Relaxed structures from a DFT study of NO adsorbed on Mo(110) precovered with 1.7 C6H6 per nm²

They can include metastable forms and reference structures, such as a clean host or a free molecule. Learned potentials proposed many of the starting structures, and made any amorphous part.

A slab (C18H18Mo100NO), relaxed in rev-vdW-DF2 with the first 50 atoms held:
138
Lattice="13.6343 0 0 -4.5448 12.8545 0 0 0 22.5" pbc="T T F"
Mo 0 0 6
Mo 2.727 0 6
Mo 5.454 0 6
Mo 8.181 0 6
Mo 10.907 0 6
Mo -0.909 2.571 6
Mo 1.818 2.571 6
Mo 4.545 2.571 6
Mo 7.272 2.571 6
Mo 9.998 2.571 6
Mo -1.818 5.142 6
Mo 0.909 5.142 6
Mo 3.636 5.142 6
Mo 6.363 5.142 6
Mo 9.089 5.142 6
Mo -2.727 7.713 6
Mo 0 7.713 6
Mo 2.727 7.713 6
Mo 5.454 7.713 6
Mo 8.181 7.713 6
Mo -3.636 10.284 6
Mo -0.909 10.284 6
Mo 1.818 10.284 6
Mo 4.545 10.284 6
Mo 7.272 10.284 6
Mo 0.909 1.286 8.226
Mo 3.636 1.286 8.226
Mo 6.363 1.286 8.226
Mo 9.089 1.286 8.226
Mo 11.816 1.286 8.226
Mo 0 3.856 8.226
Mo 2.727 3.856 8.226
Mo 5.454 3.856 8.226
Mo 8.181 3.856 8.226
Mo 10.907 3.856 8.226
Mo -0.909 6.427 8.226
Mo 1.818 6.427 8.226
Mo 4.545 6.427 8.226
Mo 7.272 6.427 8.226
Mo 9.999 6.427 8.226
Mo -1.818 8.998 8.226
Mo 0.909 8.998 8.226
Mo 3.636 8.998 8.226
Mo 6.363 8.998 8.226
Mo 9.089 8.998 8.226
Mo -2.727 11.569 8.226
Mo 0 11.569 8.226
Mo 2.727 11.569 8.226
Mo 5.454 11.569 8.226
Mo 8.181 11.569 8.226
Mo 12.723 2.568 10.44
Mo 0.912 5.137 10.432
Mo 9.087 5.17 10.429
Mo 0.014 7.685 10.446
Mo 2.73 7.717 10.434
Mo 8.173 7.724 10.435
Mo -3.635 10.289 10.434
Mo 4.559 10.286 10.448
Mo 0.87 12.823 10.402
Mo 6.346 12.849 10.44
Mo 2.695 0.01 10.461
Mo 8.162 0.005 10.488
Mo 13.608 0.008 10.462
Mo 1.817 2.593 10.461
Mo 4.563 2.565 10.47
Mo 7.281 2.579 10.456
Mo 10.005 2.562 10.47
Mo -1.814 5.144 10.461
Mo 3.638 5.129 10.482
Mo 6.379 5.134 10.477
Mo 5.453 7.714 10.481
Mo 10.897 7.726 10.453
Mo -0.9 10.254 10.459
Mo 1.843 10.277 10.456
Mo 7.288 10.286 10.476
Mo 6.305 1.23 12.62
Mo 3.66 1.268 12.598
Mo 2.769 3.802 12.595
Mo 8.209 3.821 12.618
Mo 10.861 3.908 12.581
Mo 4.55 6.358 12.59
Mo 10.012 6.42 12.63
Mo -0.917 6.465 12.573
Mo -1.803 9.029 12.555
Mo 6.355 9.031 12.65
Mo -2.715 11.566 12.573
Mo -0.019 11.602 12.556
Mo 2.693 11.556 12.57
Mo 5.443 11.592 12.579
Mo 8.187 11.608 12.556
Mo 0.932 1.266 12.746
Mo 9.122 1.267 12.67
Mo 11.814 1.303 12.694
Mo 0.014 3.837 12.666
Mo 5.449 3.895 12.709
Mo 1.814 6.432 12.661
Mo 7.285 6.476 12.695
Mo 0.873 9.016 12.723
Mo 3.614 8.984 12.698
Mo 9.117 9.028 12.712
N 7.535 2.158 13.872
O 7.04 3.474 14.296
C 12.069 3.101 14.6
C 3.324 7.2 14.627
C 0.888 2.859 14.827
C -0.264 3.721 14.844
C 8.828 6.428 14.78
C 2.033 6.55 14.846
C 0.859 7.38 14.774
C 9.666 7.616 14.787
C 6.804 7.85 14.768
C 7.644 9.044 14.773
C 13.045 0.846 14.887
C 0.748 1.412 14.93
C 11.879 1.677 14.88
H 11.193 3.742 14.851
C 7.4 6.544 14.912
H 4.194 6.569 14.909
C 3.46 8.637 14.88
C 0.952 8.833 14.903
C 9.074 8.922 14.929
C 2.268 9.434 14.875
H 9.267 5.485 15.115
H -0.099 6.937 15.089
H 10.7 7.509 15.128
H 7.195 9.975 15.132
H 1.848 3.271 15.164
H 5.797 7.95 15.163
H 2.346 10.472 15.217
H 8.394 12.667 15.234
H -0.21 4.69 15.345
H 1.992 5.58 15.344
H 1.545 0.842 15.412
H 10.96 1.332 15.358
H 6.844 5.735 15.388
H 4.331 9.039 15.4
H 0.135 9.378 15.38
H 9.636 9.714 15.423

A slab (C18H18Mo100NO), relaxed in rev-vdW-DF2 with the first 50 atoms held:
138
Lattice="13.6343 0 0 -4.5448 12.8545 0 0 0 22.5" pbc="T T F"
Mo 0 0 6
Mo 2.727 0 6
Mo 5.454 0 6
Mo 8.181 0 6
Mo 10.907 0 6
Mo -0.909 2.571 6
Mo 1.818 2.571 6
Mo 4.545 2.571 6
Mo 7.272 2.571 6
Mo 9.998 2.571 6
Mo -1.818 5.142 6
Mo 0.909 5.142 6
Mo 3.636 5.142 6
Mo 6.363 5.142 6
Mo 9.089 5.142 6
Mo -2.727 7.713 6
Mo 0 7.713 6
Mo 2.727 7.713 6
Mo 5.454 7.713 6
Mo 8.181 7.713 6
Mo -3.636 10.284 6
Mo -0.909 10.284 6
Mo 1.818 10.284 6
Mo 4.545 10.284 6
Mo 7.272 10.284 6
Mo 0.909 1.286 8.226
Mo 3.636 1.286 8.226
Mo 6.363 1.286 8.226
Mo 9.089 1.286 8.226
Mo 11.816 1.286 8.226
Mo 0 3.856 8.226
Mo 2.727 3.856 8.226
Mo 5.454 3.856 8.226
Mo 8.181 3.856 8.226
Mo 10.907 3.856 8.226
Mo -0.909 6.427 8.226
Mo 1.818 6.427 8.226
Mo 4.545 6.427 8.226
Mo 7.272 6.427 8.226
Mo 9.999 6.427 8.226
Mo -1.818 8.998 8.226
Mo 0.909 8.998 8.226
Mo 3.636 8.998 8.226
Mo 6.363 8.998 8.226
Mo 9.089 8.998 8.226
Mo -2.727 11.569 8.226
Mo 0 11.569 8.226
Mo 2.727 11.569 8.226
Mo 5.454 11.569 8.226
Mo 8.181 11.569 8.226
Mo 0.022 0.007 10.449
Mo 4.554 2.568 10.434
Mo 9.997 2.557 10.437
Mo -1.814 5.136 10.432
Mo 0.878 5.109 10.389
Mo 8.162 7.712 10.448
Mo 4.573 10.3 10.439
Mo 7.291 10.282 10.438
Mo -1.809 12.836 10.449
Mo 8.161 0.017 10.454
Mo 1.816 2.566 10.473
Mo 7.262 2.591 10.462
Mo 12.702 2.559 10.462
Mo 3.64 5.143 10.476
Mo 9.098 5.13 10.465
Mo 6.369 5.152 10.453
Mo -2.728 7.716 10.476
Mo 0.022 7.7 10.459
Mo 2.737 7.713 10.454
Mo 5.438 7.712 10.481
Mo -3.631 10.294 10.459
Mo -0.889 10.269 10.47
Mo 1.831 10.273 10.464
Mo 6.384 12.85 10.471
Mo 0.897 12.853 10.458
Mo 0.925 1.266 12.564
Mo 9.108 1.284 12.563
Mo 11.839 1.279 12.596
Mo 8.187 3.825 12.586
Mo 2.712 3.878 12.578
Mo 1.796 6.361 12.582
Mo 7.271 6.418 12.58
Mo 9.955 6.426 12.582
Mo -1.763 8.989 12.581
Mo 3.632 9.037 12.638
Mo 0.052 11.547 12.598
Mo 2.769 11.536 12.585
Mo -2.699 11.551 12.586
Mo 5.414 11.596 12.594
Mo 3.665 1.265 12.684
Mo 0.038 3.838 12.738
Mo 5.448 3.854 12.692
Mo 10.914 3.853 12.676
Mo -0.912 6.37 12.672
Mo 4.604 6.454 12.676
Mo 0.902 9.025 12.695
Mo 6.437 9.042 12.663
Mo 8.198 11.568 12.674
Mo 6.386 1.269 12.753
Mo 9.151 8.965 12.751
N 2.288 7.81 13.854
O 3.699 7.779 14.282
C 3.868 3.089 14.608
C 11.056 5.531 14.611
C 6.602 10.773 14.605
C 12.069 3.279 14.804
C 9.063 10.598 14.846
C 4.881 0.842 14.883
C 6.207 1.435 14.937
C 3.701 1.657 14.866
C 6.321 2.884 14.86
H 2.985 3.719 14.858
C 5.158 3.725 14.878
C -0.234 3.872 14.931
C 10.893 4.104 14.865
C -0.131 5.316 14.927
C -1.281 6.16 14.873
H 10.165 6.151 14.86
C 7.642 8.549 14.894
C 8.962 9.148 14.938
C 6.456 9.343 14.864
H 5.706 11.388 14.855
C 7.887 11.422 14.858
H 11.968 2.234 15.131
H 7.27 3.32 15.196
H 7.555 7.506 15.219
H -3.626 11.045 15.181
H 0.245 12.662 15.231
H 2.789 1.292 15.342
H 9.981 3.724 15.326
H 0.812 5.754 15.266
H -1.235 7.152 15.327
H 5.518 8.949 15.261
H 7.918 12.404 15.333
H 7.011 0.869 15.411
H 0.547 3.299 15.438
H 5.196 4.705 15.356
H 9.77 8.602 15.43

A slab (C18H18Mo100NO), relaxed in rev-vdW-DF2 with the first 50 atoms held:
138
Lattice="13.6343 0 0 -4.5448 12.8545 0 0 0 22.5" pbc="T T F"
Mo 0 0 6
Mo 2.727 0 6
Mo 5.454 0 6
Mo 8.181 0 6
Mo 10.907 0 6
Mo -0.909 2.571 6
Mo 1.818 2.571 6
Mo 4.545 2.571 6
Mo 7.272 2.571 6
Mo 9.998 2.571 6
Mo -1.818 5.142 6
Mo 0.909 5.142 6
Mo 3.636 5.142 6
Mo 6.363 5.142 6
Mo 9.089 5.142 6
Mo -2.727 7.713 6
Mo 0 7.713 6
Mo 2.727 7.713 6
Mo 5.454 7.713 6
Mo 8.181 7.713 6
Mo -3.636 10.284 6
Mo -0.909 10.284 6
Mo 1.818 10.284 6
Mo 4.545 10.284 6
Mo 7.272 10.284 6
Mo 0.909 1.286 8.226
Mo 3.636 1.286 8.226
Mo 6.363 1.286 8.226
Mo 9.089 1.286 8.226
Mo 11.816 1.286 8.226
Mo 0 3.856 8.226
Mo 2.727 3.856 8.226
Mo 5.454 3.856 8.226
Mo 8.181 3.856 8.226
Mo 10.907 3.856 8.226
Mo -0.909 6.427 8.226
Mo 1.818 6.427 8.226
Mo 4.545 6.427 8.226
Mo 7.272 6.427 8.226
Mo 9.999 6.427 8.226
Mo -1.818 8.998 8.226
Mo 0.909 8.998 8.226
Mo 3.636 8.998 8.226
Mo 6.363 8.998 8.226
Mo 9.089 8.998 8.226
Mo -2.727 11.569 8.226
Mo 0 11.569 8.226
Mo 2.727 11.569 8.226
Mo 5.454 11.569 8.226
Mo 8.181 11.569 8.226
Mo 1.823 2.57 10.442
Mo 7.275 2.574 10.449
Mo -1.814 5.144 10.447
Mo 9.095 5.166 10.44
Mo 0.002 7.706 10.425
Mo 8.175 7.725 10.434
Mo -3.637 10.292 10.446
Mo 1.819 10.279 10.434
Mo 0.881 12.822 10.402
Mo 8.161 0.006 10.467
Mo 10.892 0.009 10.458
Mo 13.627 0.005 10.456
Mo -0.9 2.569 10.464
Mo 4.542 2.576 10.473
Mo 9.989 2.574 10.451
Mo 0.931 5.135 10.468
Mo 3.654 5.133 10.453
Mo 6.379 5.133 10.483
Mo 2.711 7.72 10.46
Mo 5.45 7.708 10.456
Mo 10.899 7.729 10.47
Mo -0.903 10.252 10.46
Mo 4.54 10.292 10.454
Mo 7.284 10.285 10.461
Mo -1.834 12.849 10.457
Mo 1.821 6.428 12.542
Mo -1.815 8.989 12.548
Mo 3.643 1.276 12.63
Mo 6.319 1.267 12.559
Mo 11.765 1.312 12.573
Mo 8.217 3.83 12.618
Mo 10.89 3.864 12.583
Mo -0.9 6.429 12.562
Mo 4.518 6.407 12.556
Mo 10.007 6.407 12.642
Mo 3.651 8.995 12.636
Mo 6.346 9.022 12.641
Mo -2.728 11.532 12.551
Mo -0.004 11.578 12.619
Mo 5.479 11.609 12.56
Mo 8.166 11.611 12.564
Mo 0.887 1.274 12.721
Mo 9.136 1.291 12.689
Mo -0.003 3.863 12.654
Mo 2.756 3.857 12.733
Mo 5.484 3.922 12.663
Mo 7.289 6.469 12.683
Mo 0.894 8.977 12.719
Mo 9.102 9.028 12.716
Mo 2.723 11.56 12.694
N 7.524 2.148 13.871
O 7.046 3.485 14.286
C 2.409 1.243 14.781
C 3.261 2.426 14.793
C 0.39 2.683 14.785
C 1.24 3.869 14.784
C 8.775 6.414 14.768
C 9.61 7.607 14.787
C 6.744 7.833 14.761
C 2.423 8.99 14.793
C 7.578 9.028 14.784
C 3.258 10.182 14.779
C 0.389 10.408 14.793
C 1.224 11.6 14.768
C 0.98 1.374 14.934
C 2.67 3.734 14.945
C 7.342 6.527 14.898
C 9.008 8.909 14.935
C 0.992 9.106 14.938
C 2.658 11.489 14.905
H 2.845 0.299 15.121
H 4.29 2.315 15.146
H -0.637 2.795 15.143
H 0.8 4.805 15.139
H 9.217 5.474 15.11
H 10.639 7.5 15.139
H 5.71 7.926 15.107
H 2.871 8.056 15.144
H 7.129 9.96 15.141
H 4.289 10.09 15.131
H -0.641 10.511 15.146
H 0.784 12.54 15.111
H 0.416 0.587 15.432
H 6.789 5.715 15.371
H 0.437 8.312 15.437
H 9.562 9.701 15.439
H 3.212 12.299 15.38
H 3.229 4.518 15.456

A slab (C18H18Mo100NO), relaxed in rev-vdW-DF2 with the first 50 atoms held:
138
Lattice="13.6343 0 0 -4.5448 12.8545 0 0 0 22.5" pbc="T T F"
Mo 0 0 6
Mo 2.727 0 6
Mo 5.454 0 6
Mo 8.181 0 6
Mo 10.907 0 6
Mo -0.909 2.571 6
Mo 1.818 2.571 6
Mo 4.545 2.571 6
Mo 7.272 2.571 6
Mo 9.998 2.571 6
Mo -1.818 5.142 6
Mo 0.909 5.142 6
Mo 3.636 5.142 6
Mo 6.363 5.142 6
Mo 9.089 5.142 6
Mo -2.727 7.713 6
Mo 0 7.713 6
Mo 2.727 7.713 6
Mo 5.454 7.713 6
Mo 8.181 7.713 6
Mo -3.636 10.284 6
Mo -0.909 10.284 6
Mo 1.818 10.284 6
Mo 4.545 10.284 6
Mo 7.272 10.284 6
Mo 0.909 1.286 8.226
Mo 3.636 1.286 8.226
Mo 6.363 1.286 8.226
Mo 9.089 1.286 8.226
Mo 11.816 1.286 8.226
Mo 0 3.856 8.226
Mo 2.727 3.856 8.226
Mo 5.454 3.856 8.226
Mo 8.181 3.856 8.226
Mo 10.907 3.856 8.226
Mo -0.909 6.427 8.226
Mo 1.818 6.427 8.226
Mo 4.545 6.427 8.226
Mo 7.272 6.427 8.226
Mo 9.999 6.427 8.226
Mo -1.818 8.998 8.226
Mo 0.909 8.998 8.226
Mo 3.636 8.998 8.226
Mo 6.363 8.998 8.226
Mo 9.089 8.998 8.226
Mo -2.727 11.569 8.226
Mo 0 11.569 8.226
Mo 2.727 11.569 8.226
Mo 5.454 11.569 8.226
Mo 8.181 11.569 8.226
Mo 0.041 0.029 10.384
Mo 2.721 0.005 10.448
Mo 1.83 2.577 10.441
Mo 3.647 5.141 10.438
Mo 9.1 5.138 10.442
Mo -0.006 7.695 10.449
Mo 5.423 7.708 10.428
Mo 1.828 10.282 10.438
Mo 5.456 0.001 10.477
Mo 7.277 2.547 10.453
Mo 4.542 2.582 10.465
Mo 9.984 2.566 10.454
Mo 12.716 2.578 10.477
Mo 0.922 5.134 10.471
Mo 6.377 5.118 10.464
Mo 11.803 5.16 10.45
Mo -2.73 7.732 10.458
Mo 2.705 7.712 10.455
Mo 8.178 7.71 10.481
Mo -0.898 10.271 10.462
Mo 4.548 10.295 10.479
Mo 7.276 10.269 10.454
Mo 9.992 10.29 10.481
Mo 3.663 12.847 10.452
Mo 6.39 12.837 10.485
Mo 6.395 1.28 12.565
Mo 9.121 1.255 12.596
Mo 11.84 1.281 12.559
Mo 5.456 3.815 12.59
Mo -0.013 3.899 12.586
Mo -0.899 6.433 12.574
Mo 1.845 6.424 12.587
Mo 4.552 6.391 12.55
Mo 7.21 6.392 12.57
Mo -1.839 8.994 12.589
Mo 6.357 8.959 12.63
Mo -2.697 11.555 12.586
Mo -0.024 11.57 12.589
Mo 8.253 11.653 12.618
Mo 0.946 1.274 12.676
Mo 3.668 1.256 12.75
Mo 2.726 3.847 12.697
Mo 8.199 3.847 12.688
Mo 9.992 6.413 12.688
Mo 3.669 8.947 12.719
Mo 0.916 8.997 12.683
Mo 9.104 8.975 12.675
Mo 2.754 11.545 12.692
Mo 5.455 11.533 12.679
Mo 10.934 3.84 12.757
N 7.043 10.712 13.877
O 7.539 9.361 14.267
C 1.177 3.14 14.614
C 8.322 5.545 14.614
C 1.109 10.716 14.605
C 3.627 2.894 14.844
C 9.393 3.324 14.842
C 2.132 8.477 14.842
C 2.154 0.878 14.898
C 3.49 1.444 14.939
C 0.988 1.708 14.861
C 2.474 3.748 14.885
H 0.303 3.784 14.861
C 10.707 3.949 14.94
C 8.195 4.115 14.878
C 10.78 5.399 14.9
H 7.419 6.146 14.867
C 9.601 6.212 14.873
C 3.456 9.076 14.919
C 0.948 9.287 14.87
C 3.562 10.523 14.9
H 0.214 11.33 14.857
C 2.398 11.354 14.88
H 9.325 2.277 15.168
H 4.584 3.319 15.176
H -1.921 5.856 15.247
H 2.044 7.432 15.17
H -2.506 12.7 15.245
H 0.065 1.356 15.326
H 7.291 3.717 15.342
H 2.541 4.735 15.346
H 0.037 8.912 15.339
H 4.504 10.955 15.256
H 2.432 12.34 15.347
H 4.279 0.879 15.441
H 11.508 3.4 15.44
H 9.609 7.193 15.352
H 4.264 8.503 15.381
